DFT (r2SCAN) predicts that BaMg4Ga2Sn in P4/mmm, No. 123 has a formation enthalpy of -0.3 eV atom⁻¹.